Simulation summary

When Cu7Al in P2/m is calculated with PBE, the enthalpy of formation is -0.1 eV atom⁻¹.

When Ga4CuAu in Pmn21, no. 31 (on the lattice of AuAgGa4) is calculated with PBEsol (remark: doubtful: the average over energy may be far from the value at the Fermi level itself, and can even change the other way), the density of electronic states g(E) within roughly 0.4 eV on either side of the Fermi level is 0.341 states/eV per atom.

When PbSi2Ge3 in C222, no. 21 is calculated with MACE-MPA-0 (machine-learned potential), the incompressibility is 54 GPa.

We ran LDA on ZnMgSe2 in P3m1, no. 156 (remark: doubtful; without LO-TO splitting) and found that its ω_max(Γ) is 296 1/cm.

When cubic CdRbF3 is calculated with GW (G0W0 from PBE), the computed VBM–CBM gap is 6.0 eV.

When C15 Zn2Mg (-3% biaxial strain in the (001) plane) is calculated with PBEsol (remark: doubtful), the elastic strain energy is 14.92 meV/atom.

When Zn5S3Se2 in R3m, no. 160 is calculated with PET-MAD-S 1.6+D3(BJ) (machine-learned potential), the enthalpy of formation is -1.0 eV atom⁻¹.

When Al8AsP3Sb4 in R3m, no. 160 (at 3 GPa) is calculated with PBEsol, the computed Eg^dir is 0.244 eV.

When Hf3Zr2N5 in R-3m (-2% uniaxial strain along [1-100]) is calculated with r2SCAN, the density of electronic states g(E) within roughly 0.2 eV on either side of the Fermi level is 0.314 states/eV per atom, the elastic strain energy is 5.489 meV/atom and the uniaxial normal stress (compression negative) is -7.634 GPa.

We ran r2SCAN on AlCrTi4N2 in P-6m2, no. 187 (+1% uniaxial strain along [0001]) and found that its magnetization M is 0.4 μ_B/atom.

We ran PBEsol on InGa2Al3P6 in Pm and found that its aggregate compressional wave velocity VP is 6.443 km/s, its polycrystalline shear wave velocity is 3.617 km/s and its Debye characteristic temperature from elastic data is 433.6 K.

We ran PBE0@PBE on NaK3S2O8 in P-3m1, no. 164 (at 2.5 GPa) and found that its computed Eg^dir is 8.687 eV.